{"formula": "MgSi3P2", "sg": "I-4m2", "xc": "r2SCAN meta-GGA", "volume [Å³ per atom]": 20.7}
{"formula": "SrHfAs2", "sg": "R-3m", "xc": "r2SCAN+rVV10", "magnetic moment [μB per atom]": 0.00}
{"formula": "InMo3Tc3Se8", "sg": "R3", "xc": "r2SCAN+rVV10", "density [g/cm³]": 7.06, "energy above competing phases [meV/atom]": 12, "cohesive energy [eV/atom]": 4.77}
{"formula": "FeGeO₃", "sg": "No. 2", "case": "temperature: 300", "xc": "r2SCAN+U", "share of the heat-carrying phonons' scattering that is by four-phonon collisions at 300 K by the Boltzmann equation in r2SCAN+U [%]": 5.7, "free path beyond which half of the heat is carried at 300 K by the Boltzmann equation in r2SCAN+U [nm]": 27.8}